| Formula | Symmetry | System | Theory | Density of states within about 0.2 eV of the Fermi level [states/eV per atom] | Spin polarisation near the Fermi level [%] | Largest spin moment on one atom [μB] |
|---|---|---|---|---|---|---|
| AuBiV2O6 | Pmm2 | - | SCAN | 0.326 | 61.45 | 0.802 |
| Fe$_{6}$GaSn | P$\bar{6}$m2 | spins ferromagnetic | SCAN | 0.582 | -25.17 | 2.515 |